[DD-r²SCAN] diamond cubic Si in Fd-3m, Au on Si's site next to interstitial C, net spin 0 μB at charge -1 and 1 μB at charge -2 (remark: the same atoms are lower as another defect; the spin is unsure; may be a broken-symmetry spin state; such barriers missed their lab check, and real ones can be far lower): classical electron trapping barrier from configuration-coordinate potential energy curves, defect charge -1 before capture = 0.00 eV, activation barrier for capture of an electron at charge -1, Marcus model = 0.00 eV, ΔEb for h⁺ capture (Marcus), initial charge state -2 = 2.45 eV
[DFT-PBEsol] Pb segregant at the coincidence interface between Cu(111) and β-Si₃N₄(0001), one solute per 0.50 nm² of interface, lattice-matched at 9:1 surface cells with a 0° twist, mismatch strain of -0.3% and -0.3% taken up by Si₃N₄ (remark: the same calculation in r2SCAN missed its lab check; an idealized interface, with no sites tried inside the Si3N4; the conductor would break within itself first; the fracture surfaces are metastable; includes a transfer of charge that parted faces wouldn't have): Rice-Wang ΔW_sep per solute, solute retained on the cleaved Si₃N₄ surface (< 0 embrittling) = -1.46 eV
[HSE06 on r²SCAN geometries] amorphous Ga-Zn oxide (Ga:Zn = 5:1), O atom (bonded to 2 Ga and 1 Zn; 3.73 Å from the defect) at interstitial H (charge -1; as a hydroxyl; nearest metals Ga at 2.3 Å, Ga at 2.6 Å, Ga at 2.7 Å, Zn at 3.0 Å and Ga at 3.2 Å) (remark: such values missed their lab check; a learned potential made the glass; metals trap two of the electrons; includes a lasting rearrangement of the glass): ¹⁷O quadrupolar coupling constant C_Q = 6.24 MHz
[ωB97X-D3(BJ)] gaseous SePh2⁺, doublet, cation of: diphenylselenium: net Hirshfeld charge on the Se atom = 0.41 e, Hirshfeld charge on each phenyl ligand = 0.29 e, Hirshfeld spin population on the Se atom = 0.56, Hirshfeld spin population on each phenyl ligand = 0.22
[LAK on r²SCAN geometries] amorphous InGaZnO_x (In/Ga/Zn molar ratio 3/1/1), O atom (bonded to 3 In and 1 Zn; 2.51 Å from the defect) at an O vacancy holding one H (charge -1; as H on metal; the missing O was bonded to 3 In and 1 Zn; nearest metals In at 2.0 Å, Zn at 2.2 Å, In at 2.3 Å, In at 2.3 Å and Ga at 3.0 Å) (remark: such values missed their lab check; a learned potential made the glass; it may ionize in a larger cell; metals trap two of the electrons, and in HSE06 such forms are almost never as stable as charge +1; includes a lasting rearrangement of the glass): ¹⁷O quadrupolar coupling constant C_Q = -2.60 MHz
[DFT-PBEsol] Na/Ta co-doped BaTiO₃ perovskite (1 Na replacing Ba and 1 Ta replacing Ti per 8 f.u.), one SQS configuration, stress-free cell, SG Cm, axes ordered a ≤ b ≤ c (pseudocubic), single domain, 0 K, fixed strain (remark: the same calculation in r2SCAN+rVV10 missed its lab check; the cell is polar, so this may be a frozen ferroelectric's response): large-signal εr (E ∥ b, ±1 MV/cm) = 68.0, polarisation response to a 1 MV/cm field along b, in the less polarisable sense = 4.60 μC/cm², ESD at 1 MV/cm along b (stiffer bias polarity) = 2.20 J/cm³, ΔPb from 0 to 1 MV/cm (E ∥ b, softer sense) = 7.27 μC/cm², b-axis energy storage density (ESD) at 1 MV/cm in the softer sense = 4.14 J/cm³
[DFT (r2SCAN)] amorphous oxide of In and Zn in the atomic ratio 1:2, O atom (bonded to 1 In and 3 Zn; 3.25 Å from the defect) at an O vacancy (charge +2; the missing O was bonded to 1 In and 3 Zn; nearest metals Zn at 2.1 Å, Zn at 2.3 Å, In at 2.6 Å, Zn at 2.9 Å and Zn at 2.9 Å) (remark: such values missed their lab check; a learned potential made the glass): ¹⁷O quadrupolar coupling constant C_Q = -1.93 MHz, asymmetry parameter of the nuclear quadrupole interaction = 0.72
[rev-vdW-DF2] a 4-atom Ru cluster on fluorinated α-Al2O3(0001), with 15.3 bridging F per nm², lowest form found, unreacted with the surface (remark: the same calculation in r2SCAN+rVV10 missed its lab check): energy released per atom when isolated adatoms aggregate into the cluster (positive if exothermic) = 3.21 eV, E_detach (one atom to an isolated adatom) = 4.93 eV, formation energy per atom with respect to bulk metal = 3.83 eV, Eb = (E_slab + n E_atom − E_cluster/slab)/n = 3.33 eV, fragmentation energy, N → 2 + 2 atoms, both fragments adsorbed = 4.97 eV
[DFT-PBEsol] Mo at the Σ5 (210)[001] symmetric tilt grain boundary in fcc Cu, taking the place of copper atoms, 1.17 solute atoms per square nanometre (remark: the functionals differ on the solute's moment): local magnetic moment on the Mo solute = 0.00 μ_B
[PBEsol ΔSCF on r²SCAN+rVV10 geometries] F/AlN(0001) at θ = 0.75 F per surface Al, C atom (bonded to H and 2 C) of intact adsorbed acetylacetone (enol), areal coverage of 1.00 per square nanometer (remark: not checked against measurements; the slab has an unscreened polarization field; a bond of the surface opens): C 1s CLS vs. gaseous acetylacetone (C site bonded to H and 2 C) = 0.68 eV
[rev-vdW-DF2] Mo(CH₂CHCHCH₂)₃ on Mo(110) with 9.1 preadsorbed O atoms per nm², supercell area of 1.75 nm²: net Bader charge of the adsorbate = -1.08 e, change in surface work function after adsorption = -0.92 eV, highest unscaled harmonic adsorbate frequency ω_max = 3143 cm⁻¹
[DFT (r2SCAN)] wurtzite-structure ZnO containing 4.17 at.% sodium and 4.17 at.% boron relative to total cations, zero stress, single Zn₄₄Na₂B₂O₄₈ SQS, homogeneous polarization switching via the nonpolar h-BN-like phase (remark: not checked against measurements): ferroelectric switching barrier = 132.1 meV per formula unit, total energy change on polarization reversal with the dopant configuration frozen = 0.1 meV per formula unit, Ps = ΔP/2 along the c axis = 86.8 μC/cm²
[DD-RSH-CAM] ordered In₀.₅Al₀.₅P in No. 115, B at an interstitial site (Bᵢ) (remark: a lower state may be missing; a charge may not be stable; this method missed its lab check on levels): photoluminescence linewidth at 300 K for recombination of a valence-band hole with the defect in charge state 0 = 0.33 eV
[LAK on r²SCAN geometries] amorphous InGaZnO_x (In/Ga/Zn molar ratio 1/3/2), O atom (neighbours Ga at 1.86 Å (which has 4 O), Ga at 1.92 Å (4 O), In at 2.12 Å (5 O); 2.67 Å from the defect) at an O vacancy holding one H (charge +1; as H on metal; the missing O was bonded to 2 In, 1 Ga and 1 Zn; nearest metals In at 2.0 Å, Zn at 2.1 Å, In at 2.4 Å, Ga at 3.0 Å and Ga at 3.3 Å) (remark: such values missed their lab check; a learned potential made the glass): ¹⁷O quadrupolar coupling constant C_Q = 4.21 MHz, asymmetry parameter of the nuclear quadrupole interaction = 0.32
[RPBE//rev-vdW-DF2] COOH on Ru(0001) with 9.8 preadsorbed O atoms per nm², supercell area of 1.02 nm² (remark: the same calculation in rev-vdW-DF2 missed its lab check on clean surfaces): formation energy relative to H₂O(g), CH₄(g) and H₂(g) = 2.39 eV, shift in adsorption energy vs. the clean surface (positive if weaker) = 0.52 eV
[r²SCAN on r²SCAN+rVV10 geometries] substrate-free Hf₀.₅Zr₀.₅O₂ film 6 cation layers thick, cut parallel to the (001) plane of the monoclinic P21/c crystal, Hf and Zr in alternate planes, 2×1 cell, bare, doped with 1 La for Hf and 1 F for O per 53 Å² cell, dopants in the outermost cation layer at the face with the lower vacuum level before doping (remark: not checked against measurements): ΔE_sol for host + hexagonal La₂O₃ + HF → La-doped host + monoclinic HfO₂ + H₂O = -2.792 eV per La, change in the vacuum-level step ΔE_vac due to doping (high-E_vac minus low-E_vac surface, labeled before doping) = 0.92 eV
[PBEsol on HSE06 geometries] 4H-SiC(11-20) with an overlayer of SiO₂, C vacancy (charge +2; 0.8 Å into the 4H-SiC from the interface; nearest its centre are O at 0.3 Å, Si at 1.7 Å and Si at 1.9 Å) in a stack (remark: atoms' shifts narrowly missed their lab check; one small model of the interface; atoms move off their sites): initial-state contribution to the defect-induced O 1s binding-energy shift of an atom 0.3 Å from the defect's center = 2.66 eV, initial-state contribution to the defect-induced Si 2p binding-energy shift of an atom 1.7 Å from the defect's center = 2.10 eV, initial-state contribution to the defect-induced Si 2p binding-energy shift of an atom 1.9 Å from the defect's center = 1.91 eV, initial-state contribution to the defect-induced Si 2p binding-energy shift of an atom 2.0 Å from the defect's center = 1.75 eV, average initial-state O 1s BE shift due to the defect for 2 atoms 2.6 Å from its center = 1.40 eV, initial-state contribution to the defect-induced O 1s binding-energy shift of an atom 2.7 Å from the defect's center = 0.99 eV
[DFT (r2SCAN)] amorphous InGaZnO₄ generated with a cooling rate of 3 K/ps, O atom (bonded to 2 In, 1 Ga and 1 Zn; to 1 In, 1 Ga and 1 Zn without the defect; 3.95 Å from the defect) at an O vacancy (charge +2; the missing O was bonded to 2 In and 1 Ga; nearest metals Ga at 2.3 Å, In at 2.5 Å, Zn at 2.6 Å, In at 2.9 Å and Zn at 3.2 Å) (remark: such values missed their lab check; a learned potential made the glass; includes a lasting rearrangement of the glass): ¹⁷O quadrupolar coupling constant C_Q = -2.15 MHz, asymmetry parameter of the nuclear quadrupole interaction = 0.78
[RPBE//rev-vdW-DF2] CH₃C on RuAl(110) with mixed Al/Ru termination, supercell area of 1.01 nm² (remark: not checked against measurements): mean formation energy per adsorbate at 8.9 per nm², against CH₄(g) and H₂(g) = 2.43 eV, mean formation energy per adsorbate at 9.9 per nm², against CH₄(g) and H₂(g) = 2.73 eV
[r²SCAN+rVV10] polar o-HfO₂ with 6.25% of the cations replaced by Er and 1.56% of the O sites left vacant as compensation, in-plane lattice fixed to the polar phase's (111) plane at 0% biaxial strain, most stable orientation of this phase, one Hf₃₀Er₂O₆₃ special quasirandom structure: volume/cation = 33.47 Å^3, average in-plane normal stress, (σ1 + σ2)/2, tension positive = 0.2 GPa
[DD-RSH-CAM] orthorhombic Sb₂Se₃ in No. 62, Pd on the Sb site (Pd_{Sb}), Wyckoff position 4c, coordinated by 5 Se at an average distance of 2.84 Å: Pd–Se nearest-neighbour bond length for charge +1 = 2.42 Å, off-center displacement of Pd (charge state +1) = 0.30 Å, Pd–Se nearest-neighbour bond length for charge 0 = 2.51 Å, off-center displacement of Pd (charge state 0) = 0.31 Å, Pd–Se nearest-neighbour bond length for charge -1 = 2.50 Å, off-center displacement of Pd (charge state -1) = 0.16 Å
[harmonic transition-state theory on optB88-vdW//rev-vdW-DF2] decomposition of SiIOCH(CH₃)₂* into CH₃CH(CH₃)O* + SiI* on the Si-terminated (021) facet of TiSi₂ in the C49 structure (cell axes a < c < b) (remark: the same calculation in rev-vdW-DF2 missed its lab check on barriers): log10 k_fwd (s⁻¹) at 200 °C = 8.2, log10 k_fwd (s⁻¹) at 300 °C = 8.9, log10 k_fwd (s⁻¹) at 400 °C = 9.4, log10 kb (s⁻¹ per site, unit coverages) at 300 °C = 3.6
[DD-r²SCAN] bixbyite In2O3 in Ia-3, Zn on In's site next to Zr on In's site, in its lowest form at each charge (remark: the pair may not be bound; not checked against measurements): relaxation volume at charge +2, Fermi level at the top of the valence band = -0.4 Å^3, defect relaxation volume in charge state +2 at EF = E_CBM = 11.0 Å^3
[LAK on r²SCAN geometries] amorphous oxide of Ga and Zn in the atomic ratio 1:5, O atom (bonded to 1 Ga and 2 Zn; 2.58 Å from the defect) at an O vacancy holding one H (charge -1; as H on metal; the missing O was bonded to 1 Ga and 3 Zn; nearest metals Ga at 1.6 Å, Zn at 1.7 Å, Zn at 2.1 Å, Zn at 2.2 Å and Zn at 3.0 Å) (remark: such values missed their lab check; a learned potential made the glass; it may ionize in a larger cell; metals trap two of the electrons, and in HSE06 such forms are almost never as stable as charge +1): ¹⁷O quadrupolar coupling constant C_Q = 4.61 MHz
[rev-vdW-DF2] adsorbate-free Ge(100) with tilted dimers in a p(2×2) arrangement, band of the Mo-O stretch of O bonded to Ge and Mo (one mode per cell) at the reacting site after the step MoO2Cl2 → MoO2Cl* + Cl*, 1.3 nm² surface cell (remark: the product may have lower forms): mean length of the bonds involved in the stretch = 1.844 Å
[RPBE on rescaled r²SCAN geometries] RhSi in No. 62, freestanding (010) thin film (t = 0.93 nm), conduction along [100] at 300 K, 6 atomic planes thick (remark: not checked against measurements): ballistic Landauer conductance per unit width at μ − EF = -0.2 eV = 2.67 G₀/nm, ballistic Landauer conductance per unit width at μ − EF = -0.1 eV = 2.70 G₀/nm, ballistic Landauer conductance per unit width at μ − EF = +0.1 eV = 3.23 G₀/nm, ballistic Landauer conductance per unit width at μ − EF = +0.2 eV = 3.63 G₀/nm
[HSE06 ΔSCF on r²SCAN+rVV10 geometries] hydroxylated monoclinic HfO₂(001) surface (7.6 bridging OH/nm²), surface Hf atom (bonded to 6 O, and to O of the adsorbate; 1.2 Å below the adsorbate-free surface's top heavy atom) beside intact adsorbed N2O, areal coverage of 0.95 per square nanometer (remark: its lab check passed, but had no case like this; its calibration, in a metal, may not carry over; less sure for a transition metal in a compound): Hf 4f7/2 binding energy (referenced to the vacuum level of the adsorbate-free surface, calibrated to one measured line) = 21.47 eV
[rev-vdW-DF2] Al(N(CH3)2)2(CH3O) adsorbed on Al-terminated D023-ZrAl3(110) (remark: this method missed its lab check): adsorption energy E_ads (negative = bound) = -3.44 eV, reaction energy of formation from solid aluminum and the gases CH₄, NH₃, H₂O and H₂ = 0.31 eV
[DFT (LDA)] monoclinic (P21/c) Hf₀.₅Zr₀.₅O₂ with S on 6.25% of the anion sites, 0 GPa, Hf₁₆Zr₁₆O₆₀S₄ quasirandom supercell, single configuration (remark: not checked against measurements): total energy difference with respect to the polar Pca2_1 polymorph = -60.7 meV per formula unit
[rev-vdW-DF2] Mg_n cluster (n = 2) adsorbed on a 1T-phase HfS₂ monolayer, lowest-energy isomer identified, without surface reaction (remark: the same calculation in r2SCAN+rVV10 missed its lab check): energy released per atom when isolated adatoms aggregate into the cluster (positive if exothermic) = -0.16 eV, E_detach (one atom to an isolated adatom) = -0.33 eV, formation energy per atom with respect to bulk metal = 0.19 eV, Eb = (E_slab + n E_atom − E_cluster/slab)/n = 1.18 eV
[optB88-vdW//rev-vdW-DF2] Al(CH3CH(CH2)CH3)3 adsorbed on Al/Ni-terminated NiAl(110) precovered with 1.8 CH2CHCH2 per nm², supercell area of 1.64 nm² (remark: the same calculation in rev-vdW-DF2 missed its lab check on clean surfaces): adsorption energy E_ads (negative = bound) = -1.69 eV
[hybrid DFT (HSE06)] O_i near the a-HfO₂/a-InGa₃Zn₂O₈ interface, 4.1 Å from interface 2 in a-HfO₂, coordinated by 2 Hf and 1 O in the 0 charge state and by 5 Hf in the -2 charge state (remark: one site in one model): total spin moment in charge state 0 = 0.00 μ_B, distance from the O atom to its nearest bonded neighbour, O, charge state 0 = 1.444 Å, partial charge of the oxygen atom from intrinsic atomic orbitals, charge state 0 = -0.39 e